DFT results

HSE06 hybrid DFT run on GaBN₂ (I4̄2d) finished: net magnetic moment μ = 0.00 μ_B/atom
r2SCAN+rVV10 run on Ra₂NI (P3̄m1) finished: net magnetic moment μ = 0.00 μ_B/atom
r2SCAN meta-GGA run on ScMgRhPt (P4₂/mmc) finished: net magnetic moment μ = 0.00 μ_B/atom
r2SCAN meta-GGA run on Mg₂Ir₅B₂As (P4/mbm) finished: net magnetic moment μ = 0.00 μ_B/atom
r2SCAN meta-GGA run on eulytite (Bi₄Si₃O₁₂) finished: net magnetic moment μ = 0.00 μ_B/atom
r2SCAN meta-GGA run on WMo2Te2O15 (P1) finished: net magnetic moment μ = 0.00 μ_B/atom
r2SCAN+rVV10 run on Cs₂Mg₄In₂P₃ (I4/mmm) finished: net magnetic moment μ = 0.00 μ_B/atom
r2SCAN meta-GGA run on Li₂PdH₃ (Pmma) finished: net magnetic moment μ = 0.00 μ_B/atom